compound  symmetry  system  functional  remark  result  expt.
wurtzite CdSe  -  -  SCAN+rVV10  -  energy of formation -0.67 eV/atom  formation enthalpy = -142.3 kJ/mol (α, 298.15 K, third law evaluation, transpiration vapour pressure)
Ge2H2Cl4  P21/c  -  HISS  doubtful  hole mass (harmonic mean over directions) 6.701 m_e  -
Sr2GeTe4  #11  -  r²SCAN  -  density 5.033 g/cm³; mean distance to the nearest neighbour 2.808 Å; lattice constant a 7.617 Å; lattice constant b 7.663 Å; lattice constant c 8.976 Å; β of the conventional cell 107.2 °  -
BaIrGeO6  P312  +2% biaxial strain in the (0001) plane  r²SCAN  doubtful: the average over energy may be far from the value at the Fermi level itself, and can even change the other way  density of states within about 0.2 eV of the Fermi level 0.187 states/eV per atom  -